r²SCAN+U gives Ca2Co3O8 (No. 2) a volume of 11.1 Å³ per atom.